Calculated properties

tetragonal AgAlGeO4 [I-4], ε_biax = +2.4% in the (001) plane, all other strains zero by DFT-r2SCAN => calculated smallest direct gap 1.357 eV
α-O7V2Zn2 by M06-SX => calculated smallest direct gap 4.753 eV
orthorhombic NbO6Rb2Ta [Imm2] by DD-r2SCANH => calculated smallest direct gap 4.474 eV
monoclinic Al3As2Ga5Sb6 [Cm] by DFT-r2SCAN => calculated smallest direct gap 0.830 eV
tetragonal ordered Hg0.6Zn0.4S [I-4m2], +1% [001] uniaxial strain by DFT-HSE06 => calculated smallest direct gap 1.255 eV, energy relative to the unstrained cell 0.285 meV/atom, uniaxial stress, positive in tension 0.393 GPa
orthorhombic LiS2Sb [Pnma] by evGW@r2SCAN => calculated smallest direct gap 2.900 eV, median energy of the optical transitions 5.627 eV
trigonal Al2Ga6S3Se5 [P3m1], at 2 GPa by HSE06+D3 => calculated smallest direct gap 2.401 eV
InVO4 [Cmcm], +3% biaxial strain in the (001) plane by rev-vdW-DF2 => calculated smallest direct gap 3.138 eV